r2SCAN+rVV10 run on clean Si(001)-2×1, strained by +3.0% in its plane, reaction In (adatom) + Si (top layer) → In (top layer) + Si (adatom) (an adatom's exchange into the top layer), 2.51 nm² cell (remark: not checked against measurements; a bare dimer is flat rather than buckled in some state; a structure isn't fully relaxed; its electronic state is in doubt; on this stretched face a flat dimer may be lower) finished: activation energy = 1.61 eV, barrier for the reverse reaction = 0.96 eV
transition-state theory on r2SCAN+rVV10 run on amorphous-phase SrTiO3, reaction Sr-O + H2 → Sr-H + H-O of one molecule with one Sr-O bond, at a representative 2.36 Å Sr–O bond, with the attacked Sr coordinated by 8 O, and the leaving O by 1 Ti and 3 Sr at 102°, 110° and 118° to that bond (remark: not checked against measurements; a learned potential made the glass; other bonds change too; the search is unsure in glasses with a metal; reducing the cations instead may be far more favourable; includes the molecule's move from another atom, where it may react more easily; the attacked bond doesn't fully break; no tunnelling or back reaction) finished: log10 of the first-order rate constant in s⁻¹ at 400 °C for a molecule adjacent to the bond = -0.4, log10 of the first-order rate constant in s⁻¹ at 900 °C for a molecule adjacent to the bond = 4.8
r2SCAN ΔSCF on r2SCAN+rVV10 geometries run on Ru(0001) with one hcp-bound O atom per four top-layer Ru atoms (2×2 periodicity), C atom (in C2H5Zn; bonded to 2 H, C and Zn) of reacted ZnEt2 (split into C2H5Zn (on Ru) and C2H5 (on Ru)), adsorption density 0.57 nm⁻² (remark: its lab check passed, but had no case like this; other products may be lower) finished: C 1s core-level binding energy relative to E_F (calibrated against one experimental peak) = 283.07 eV
B3LYP-D4/C-PCM run on intermediate in the aqueous cleavage of the Si-O bond of Si-OH at a bridgehead of the cage Si(OSiH2O)3SiH (a cluster model of SiO2) by acid hydrolysis with H3O⁺, 3 further explicit waters, etchant at 1 mol/L, associative path; at this point: adduct finished: length of the Si–O bond to the leaving group = 1.966 Å
HSE06 run on h-BN, N–Be defect pair (N(B)–Be(B)), Cs-symmetric defect with net charge +1, using measured cell parameters finished: smallest bond length r(N–N) in the defect center = 1.286 Å, average Be–N bond length over 2 bonds to the defect Be = 1.523 Å
rev-vdW-DF2 run on the transition state for diffusion of O into the Rh(100) surface, 1.7 O atoms/nm², between its most stable site up to 2.15 Å deep and that 2.15 to 4.3 Å deep (remark: the saddle leads to a state with a displaced host atom) finished: vertical offset of O above the highest atoms of the clean substrate = -1.83 Å, distance from the oxygen atom to its nearest rhodium neighbor = 1.91 Å, q_Bader(O) = -0.80 e
harmonic transition-state theory on rev-vdW-DF2 run on the reaction SiH3CH3* → SiH2CH3* + H* on Si-terminated C54-TiSi2(111) precovered with 8.8 Br per nm², 1.36 nm² cell (remark: this method missed its lab check on clean surfaces' barriers; the layer has a lower arrangement that the search missed; the surface itself rearranges; the search may have missed a lower arrangement of the layer; may include a further rebuilding of the surface; the layer is metastable) finished: log10 of the reactive sticking probability at 300 °C, assuming no blocking by the layer = -9.8
PBE0-D3(BJ) on r2SCAN+rVV10 geometries run on amorphous-phase InGaZnO4, reaction In-O + NH3 → In-NH2 + H-O of one molecule with one In-O bond, for a single typical 2.19 Å bond, target In 6-fold coordinated by O, leaving O 4-fold by In at 108°, 112° and 139° to the bond (remark: barely checked against measurements; a learned potential made the glass; probably about 0.2 eV too low, to judge by coupled cluster on molecules; the search is unsure in glasses with a metal; the attacked bond doesn't fully break) finished: transition-state energy relative to the gas-phase molecule and pristine glass = 2.12 eV, activation energy relative to the molecule's lowest-energy state next to the bond = 0.98 eV
collision-limit rate theory on PBE0-D3(BJ)//ωB97X-D3(BJ) run on gas-phase ligand-exchange reaction NbI5 + Al(CH3)2Cl → NbClI4 + Al(CH3)2I (remark: not checked against measurements; no saddle was found, and the real rate may be far lower; one step's saddle wasn't found in DFT) finished: upper bound on log10(k_∞/cm³ molecule⁻¹ s⁻¹) at 100 °C = -10.1, upper bound on log10(k_∞/cm³ molecule⁻¹ s⁻¹) at 200 °C = -9.9, upper bound on log10(k_∞/cm³ molecule⁻¹ s⁻¹) at 300 °C = -9.8, upper bound on log10(k_∞/cm³ molecule⁻¹ s⁻¹) at 400 °C = -9.8
r2SCAN+rVV10 run on t-Hf0.5Zr0.5O2 (100) slab in vacuum (P42/nmc, 8 cation layers), indices for lattice parameters 3.6, 3.6 and 5.2 Å, cation planes alternately Hf and Zr, 1×2 slab, pristine surfaces (remark: this method missed its lab check; it may have no barrier to the lower form; only metastable) finished: cation layer 7–8 spacing change vs. bulk (layer 1 on the higher-E_vac side) = -23.6 %
r²SCAN run on In-Ga-O in the amorphous phase (In:Ga at. ratio 1:5), O atom (bonded to 1 In and 2 Ga; to 3 Ga without the defect; 3.05 Å from the defect) at an O vacancy (charge +2; the missing O was bonded to 1 In and 2 Ga; nearest metals Ga at 2.1 Å, Ga at 2.4 Å, In at 2.5 Å, Ga at 3.6 Å and Ga at 3.6 Å) (remark: not checked against measurements; a learned potential made the glass; includes a lasting rearrangement of the glass; without the cell's charged background, about 0.2 eV higher per unit of positive charge; with the core hole its sign may differ) finished: initial-state oxygen 1s core-electron binding energy minus its mean value in the film without defects = 0.13 eV, O 1s BE shift (initial state only, same atom, defective minus pristine) = -0.27 eV
HSE06 run on Cu2 O1 in Pn-3m, #224, Ge at an interstitial site, in the most stable geometry along its diffusion pathway (remark: a rival form or path lies close; not checked against measurements) finished: lowest eigenvalue of the elastic dipole tensor in charge state +2, with the Fermi level at the VBM (positive for lattice expansion) = 12.2 eV, P_2 (principal elastic dipole components ordered P_1 ≤ P_2 ≤ P_3, positive = expansive), q = +2, E_F = E_VBM = 12.8 eV, largest elastic dipole eigenvalue at charge +2, Fermi energy at the valence-band maximum (positive if the lattice expands) = 16.5 eV
ωB97M(2) with measured sublimation enthalpies and rev-vdW-DF2's formation energy of the solid run on reaction 9 Cu(dmap)2(g) + 18 [Al(CH3)2Cl]2(g) → Cu9Al4(s) + 18 Al(dmap)Cl2(g) + 14 Al(CH3)3(g) + 30 CH3(g), dmap: 1-dimethylamino-2-propoxide (remark: the same calculation in ωB97M-V missed its lab check) finished: ΔH(298 K) of reaction = 29.51 eV
r2SCAN ΔSCF on r2SCAN+rVV10 geometries run on bare RuAl (110) substrate, surface Al atom (bonded to 6 Ru and 4 Al, and to 2 C of the adsorbate; 0.2 Å below the adsorbate-free surface's top heavy atom) beside intact adsorbed (benzene)(1,3-cyclohexadiene)ruthenium, adsorption density 1.00 nm⁻² (remark: its lab check passed, but had no case like this; partly dissociated, with a bond stretched by over 18%; its calibration, in a metal, may not carry over; at best metastable, as a reacted form is lower) finished: Al 2p3/2 core-level binding energy relative to E_F (calibrated against one experimental peak) = 72.05 eV
r²SCAN run on TiC in Fm-3m, interstitial Cl, most stable site, Cl takes a site of C and pushes that atom out, Cl next to 6 Ti and 4 C, host C displaced off the lattice sites finished: d_min(Cl-Ti) = 2.36 Å, d_min(Cl-C) = 3.03 Å, Cl offset from the closest perfect-lattice C position (a vacancy) = 0.04 Å
rev-vdW-DF2//r2SCAN+rVV10 run on SiHMe3 adsorbed on bare hexagonal La2O3(0001), coverage 0.83 per nm², reacted: split into SiC3H9 (on O) and H (on La), 1 Si-H bond opened (remark: not checked against measurements; other products may be lower) finished: reactive adsorption energy relative to the gas-phase molecule (negative = exothermic) = -0.51 eV